Co3OF5 (P-1)
functional: r²SCAN+U
O-site Vzz: -3.36 ×10²¹ V/m²
electric field gradient asymmetry η at the oxygen nucleus: 0.51
abs(CQ) for O: 2.08 MHz
highest zero-field quadrupole resonance frequency of the O nuclei: 0.596 MHz

SrAuScTe3 (Pnma, #62)
functional: r²SCAN+rVV10
Sr-site Vzz: 0.73 ×10²¹ V/m²
electric field gradient asymmetry η at the strontium nucleus: 0.38
abs(CQ) for Sr: 5.41 MHz
highest zero-field quadrupole resonance frequency of the Sr nuclei: 0.892 MHz
Sc-site Vzz: 1.56 ×10²¹ V/m²
electric field gradient asymmetry η at the scandium nucleus: 0.19

Fr3HI2 (P-3m1, #164)
functional: r²SCAN+rVV10
H-site Vzz: -0.029 ×10²¹ V/m²
electric field gradient asymmetry η at the hydrogen nucleus: 0.00
abs(CQ) for H: 0.0020 MHz
highest zero-field quadrupole resonance frequency of the H nuclei: 0.0015 MHz
I-site Vzz: 3.54 ×10²¹ V/m²
electric field gradient asymmetry η at the iodine nucleus: 0.00

RbCuHfTe3 (P21/m, #11)
functional: r²SCAN+rVV10
Rb-site Vzz: -2.33 ×10²¹ V/m²
electric field gradient asymmetry η at the rubidium nucleus: 0.13
abs(CQ) for Rb: 7.51 MHz
highest zero-field quadrupole resonance frequency of the Rb nuclei: 3.76 MHz
Cu-site Vzz: 2.04 ×10²¹ V/m²
electric field gradient asymmetry η at the copper nucleus: 0.00

Zr3PtO (Cmcm, #63)
functional: r²SCAN
O-site Vzz: -1.14 ×10²¹ V/m²
electric field gradient asymmetry η at the oxygen nucleus: 0.15
abs(CQ) for O: 0.703 MHz
highest zero-field quadrupole resonance frequency of the O nuclei: 0.210 MHz

Sc2Co5SnSi2 (P4/mbm)
functional: r²SCAN
Si-site Vzz: 0.73 ×10²¹ V/m²
electric field gradient asymmetry η at the silicon nucleus: 0.59

Rb2CuCl2F4 (I4/mmm)
functional: r²SCAN
F-site Vzz: 10.2 ×10²¹ V/m²
electric field gradient asymmetry η at the fluorine nucleus: 0.19

Zr3Si2 (P4/mbm)
functional: r²SCAN
Si-site Vzz: 1.93 ×10²¹ V/m²
electric field gradient asymmetry η at the silicon nucleus: 0.56

Cr2Rh5Ge (Pbam, #55)
functional: r²SCAN
Cr-site Vzz: -1.19 ×10²¹ V/m²
electric field gradient asymmetry η at the chromium nucleus: 0.28
abs(CQ) for Cr: 4.31 MHz
highest zero-field quadrupole resonance frequency of the Cr nuclei: 2.18 MHz
Ge-site Vzz: 5.69 ×10²¹ V/m²
electric field gradient asymmetry η at the germanium nucleus: 0.21

Sc8AgGa2 (C2/m, #12)
functional: r²SCAN
Ag-site Vzz: -3.59 ×10²¹ V/m²
electric field gradient asymmetry η at the silver nucleus: 0.99
Ga-site Vzz: 3.24 ×10²¹ V/m²
electric field gradient asymmetry η at the gallium nucleus: 0.88
abs(CQ) for Ga: 13.4 MHz
highest zero-field quadrupole resonance frequency of the Ga nuclei: 7.51 MHz

γ-CsPbI3 (Pnma, #62)
functional: r²SCAN+rVV10
Cs-site Vzz: 1.69 ×10²¹ V/m²
electric field gradient asymmetry η at the cesium nucleus: 0.66
abs(CQ) for Cs: 0.140 MHz
highest zero-field quadrupole resonance frequency of the Cs nuclei: 0.029 MHz
Pb-site Vzz: 2.99 ×10²¹ V/m²
electric field gradient asymmetry η at the lead nucleus: 0.56

BaGaSn2 (P21/m, #11)
functional: r²SCAN
Ba-site Vzz: 3.01 ×10²¹ V/m²
electric field gradient asymmetry η at the barium nucleus: 0.61
abs(CQ) for Ba: 17.2 MHz
highest zero-field quadrupole resonance frequency of the Ba nuclei: 9.11 MHz
Ga-site Vzz: 4.05 ×10²¹ V/m²
electric field gradient asymmetry η at the gallium nucleus: 0.05